Simulation summary

| Formula | Symmetry | Method | Remark | Result |
|---|---|---|---|---|
| α-Al(111)/trigonal BaZnO₂(0001), coincidence cell 2 | - | r²SCAN+rVV10 | - | d_min (film–substrate) 1.78 Å; dipole potential step across the interface 2.01 eV |
| orthorhombic LaAsTe(001) deposited on tetragonal BaTiO₃(100) | - | r²SCAN+rVV10 with HSE06 band edges | - | valence band offset (LaAsTe relative to BaTiO₃) 3.17 eV; conduction band offset (LaAsTe relative to BaTiO₃) 0.339 eV |
| P4/nmm CuMnAs(100) on P-3m1 Sb2Te(0001) | - | r²SCAN+rVV10 | - | work of separation W_sep 0.889 J/m²; d_min (film–substrate) 2.58 Å; work function of CuMnAs minus that of Sb₂Te -0.174 eV |
| PtTeS/ZrSeS vdW heterojunction | - | r²SCAN+rVV10 with HSE06 band edges | - | conduction band offset (PtTeS relative to ZrSeS) -0.370 eV |
| cubic RbCl(100)/rhombohedral GaF₃(101̄1), coincidence cell 2 | - | r²SCAN+rVV10 | - | work of separation W_sep 0.538 J/m²; d_min (film–substrate) 2.20 Å; dipole potential step across the interface -1.66 eV |
| ordered CdTe₀.₂₅S₀.₇₅ | R3m, No. 160 | HSE | - | valence-band N_v*K* at the HSE06 level 3.1; smallest principal hole effective mass (HSE06) 0.23 m_0; minimum same-k energy spacing between the topmost valence band and the next near the valence band maximum in HSE06 0.55 eV; assured N_v*K* for holes (HSE06) 3.1; assured m*_DOS,h (HSE06) 0.73 m_0 |
| amorphous Ti0.9Al0.1O1.95 on GaN | - | r²SCAN | a learned potential made the glass | density of the insulating layer 3.34 g/cm3; relative permittivity of the insulating film at optical frequencies 4.57 |
| a-Al₀.₉Tm₀.₁O₁.₅ deposited on GaN | - | r²SCAN with hybrid band edges | a learned potential made the glass; 4f levels left out | valence band offset (GaN relative to Al₀.₉Tm₀.₁O₁.₅) 1.32 eV |
| amorphous ErScO3 on 4H-SiC | - | dielectric-dependent PBE0 | a learned potential made the glass; 4f levels left out | calculated insulator bandgap E_g 5.67 eV |
| N-ended ε-TaN-structured TaN(112̄1) with an Ag(001) overlayer | - | r²SCAN+rVV10 | - | work of separation W_sep 1.62 J/m²; min(W_sep, 2γ_metal) 1.62 J/m²; θ_c 75.4 °; equilibrium interface separation d_eq 1.69 Å |
| R-3m PdCoO2(01-12) on P63/mmc Sc2O2S(0001) | - | r²SCAN+rVV10 | - | d_min (film–substrate) 1.91 Å; dipole potential step across the interface 0.784 eV |
| Ga₂AsP(110) contacted by NbSi₂ | - | r²SCAN | - | energy per unit interface area 1.27 J/m² |